Calculated properties

Within RPBE, transgranular (lattice) diffusion of As in fcc Ir (remark: the same calculation in r2SCAN missed its lab check) is found to have a Q = E$_{f}$ + E$_{m}$ (E$_{f}$ = 0 if no defect must form) of 2.88 eV.
Within DFT (r2SCAN), grain boundary diffusion of Hf along the Σ5 (210)[001] symmetric tilt grain boundary in fcc Cu (remark: this method missed its lab check) is found to have a total activation energy for diffusion along [001] of 1.67 eV, a total activation energy for diffusion along [1$\bar{2}$0] of 2.00 eV, a minimum activation energy over directions, referenced to bulk diffusion of 0.03 eV and an activation energy in the easiest direction minus the bulk value, plus the segregation energy of -1.19 eV.